Zr₆AuSn (Pm3̄)
functional: r²SCAN+rVV10
density of states within about 0.2 eV of the Fermi energy: 0.614 states/eV per atom

Sc₂FeAg (P4/mmm)
functional: PBEsol+SOC
density of states within about 0.2 eV of the Fermi energy: 0.546 states/eV per atom

2H-TaSe2 (P63/mmc), -2% uniaxial strain along [11-20]
functional: r²SCAN+D3(BJ)
density of states within about 0.2 eV of the Fermi energy: 0.768 states/eV per atom
strain energy Es: 4.228 meV/atom
uniaxial stress σ (positive in tension): -3.173 GPa

ZrScP₄ (P6/mmm)
functional: BEEF-vdW
density of states within about 0.2 eV of the Fermi energy: 0.547 states/eV per atom

MgSc₂Fe (P4/mmm), +1% (001) biaxial strain
functional: LDA
density of states within about 0.2 eV of the Fermi energy: 0.494 states/eV per atom
strain energy Es: 1.016 meV/atom
⟨σ∥⟩ (tension positive): 1.158 GPa

SnGeSe₃ (P3̄1m)
functional: r²SCAN+rVV10
density of states within about 0.2 eV of the Fermi energy: 0.400 states/eV per atom

BaHg2P2 (P-3m1), on the lattice of RaHg2P2
functional: WC
density of states within about 0.2 eV of the Fermi energy: 0.065 states/eV per atom

ZrNiSi₂ (Pmn2₁)
functional: HISS+SOC
density of states within about 0.2 eV of the Fermi energy: 0.193 states/eV per atom